Calculated properties

compound	system	method	remark	result
CF adsorbate on Cu(111)	-	rev-vdW-DF2	-	net charge of the adsorbed species by Bader analysis -0.47 e; Δφ on adsorption at 0.9 nm² per adsorbate 0.10 eV; highest harmonic vibrational frequency of the adsorbate 1130 cm^-1
EtOH adsorbed on bare rutile SnO2(110)	0.78 intact molecules per nm²	r2SCAN+rVV10	-	net charge of the adsorbed species by Bader partitioning 0.08 e; E_vac(after adsorption) − E_vac(before adsorption) -0.74 eV
RuCp2 adsorbed on bare β-Si3N4(0001)	0.67 intact molecules per nm²	r2SCAN+rVV10	partly dissociated, with a bond stretched by over 18%; the surface is metastable, as it has a lower form	net charge of the adsorbed species by Bader partitioning 0.30 e; E_vac(after adsorption) − E_vac(before adsorption) -1.80 eV
BuOH adsorbed on TiN(111), with a full layer of NH in the places of the next N	1.08 intact molecules per nm²	r2SCAN+rVV10	an idealized termination	net charge of the adsorbed species by Bader partitioning -0.03 e; change in surface work function due to the adsorbate 0.21 eV
atomic F adsorbed on GaN(0001), with three F for every four top Ga atoms	adsorbate density 0.95 nm^-2	r2SCAN+rVV10	a self-trapped state could be lower; the gap nearly closes, so it's sensitive to the cell and method; the slab has an unscreened polarization field; a bond of the surface opens	net charge of the adsorbed species by Bader partitioning -0.77 e; E_vac(after adsorption) − E_vac(before adsorption) -0.39 eV; adsorbate spin magnetic moment from Hirshfeld partitioning (absolute value) 0.00 μ_B
adsorbed cyclo-CH(O)CHCHCHCHCH on the (10-15) surface of ruthenium	-	rev-vdW-DF2	-	net charge of the adsorbed species by Bader analysis -0.81 e; Δφ on adsorption at 1.35 nm² per adsorbate -0.33 eV; highest harmonic vibrational frequency of the adsorbate 3059 cm^-1
SiCl2OCH(CH3)2 adspecies on the Si termination of C54 TiSi2(111)	-	rev-vdW-DF2	-	net charge of the adsorbed species by Bader analysis -0.68 e; Δφ on adsorption at 1.36 nm² per adsorbate -0.22 eV; highest harmonic vibrational frequency of the adsorbate 3028 cm^-1
Ir(MeCp)(chd) adsorbed on Ir(111) precovered with 5.6 NH per nm²	1.61 nm² cell, chd: 1,3-cyclohexadiene	rev-vdW-DF2	the layer has a lower arrangement that the search missed; the search may have missed a lower arrangement of the layer	net charge of the adsorbed species by Bader analysis -0.04 e; ΔΦ (after minus before adsorption) -0.08 eV; highest harmonic vibrational frequency of the adsorbate 3149 cm^-1
ZrCp2 adsorbed on Si-terminated ZrSi2(021) (axes c < a < b)	-	rev-vdW-DF2	-	net charge of the adsorbed species by Bader analysis 0.65 e; Δφ on adsorption at 1.53 nm² per adsorbate -1.04 eV; highest harmonic vibrational frequency of the adsorbate 3153 cm^-1
Ru(EtCp)2 adsorbed on a free monolayer of MoS2, with one top S in 16 missing	0.72 intact molecules per nm²	r2SCAN+rVV10	the gap nearly closes, so it's sensitive to the cell and method	net charge of the adsorbed species by Bader partitioning 0.02 e; E_vac(after adsorption) − E_vac(before adsorption) -0.29 eV
SiClCH3/NiSi2(111) (Si-terminated)	-	rev-vdW-DF2	-	net charge of the adsorbed species by Bader analysis 0.05 e; Δφ on adsorption at 1.15 nm² per adsorbate 0.00 eV; highest harmonic vibrational frequency of the adsorbate 3036 cm^-1
Al(N(CH3)2)Cp adsorbed on Al-terminated Al3Ta(110)	-	rev-vdW-DF2	-	net charge of the adsorbed species by Bader analysis -0.45 e; Δφ on adsorption at 1.4 nm² per adsorbate -0.68 eV; highest harmonic vibrational frequency of the adsorbate 3140 cm^-1
SiH3SiH2 adsorbate on the Si termination of TiSi(210) (axis convention b < c < a)	-	rev-vdW-DF2	-	net charge of the adsorbed species by Bader analysis -0.74 e; Δφ on adsorption at 0.97 nm² per adsorbate 0.10 eV; highest harmonic vibrational frequency of the adsorbate 2111 cm^-1
AlMe2(OiPr) adsorbed on bare RuAl(110)	1.00 intact molecules per nm²	r2SCAN+rVV10	at best metastable, as a reacted form is lower in r2SCAN+rVV10	net charge of the adsorbed species by Bader partitioning 0.08 e; change in surface work function due to the adsorbate -0.89 eV
3-hexyne adsorbed on amorphous Al2O3 with 7.2 OH per nm²	0.45 intact molecules per nm²	r2SCAN+rVV10	one small patch, and a learned potential made the glass; the surface is metastable, as it has a lower form; a bond of the surface opens	net charge of the adsorbed species by Bader partitioning 0.03 e; E_vac(after adsorption) − E_vac(before adsorption) -0.52 eV
EtNH2 adsorbed on bare cubic TaN(100), distorted	0.65 intact molecules per nm²	r2SCAN+rVV10	the thin slab distorts; the surface is metastable, as it has a lower form	net charge of the adsorbed species by Bader partitioning 0.05 e; change in surface work function due to the adsorbate -0.53 eV